Task: estimate the PBEsol ΔSCF on r2SCAN geometries result for a Hf atom (bonded to 5 O at 2.05 to 2.48 Å and 1 N at 2.33 Å; 1.8 Å from the defect's centre; 2.4 Å into the amorphous HfO2 from the electrode's outer plane) at an O vacancy (2.0 Å into the amorphous HfO2 from the electrode's outer plane) in a stack of amorphous HfO2 between TiN(001) electrodes (remark: atoms' shifts narrowly missed their lab check; one small model of the interface; the stack has a lower, rebuilt form; a final state screened by an electron from the metal, up to 1 eV under the poorly screened one; the oxide's binding energies are probably too high).
Answer: difference of the Hf 4f binding energy from that of gaseous HfF4 (the solid's counted from the Fermi level, and the gas's from the vacuum level) -8.71 eV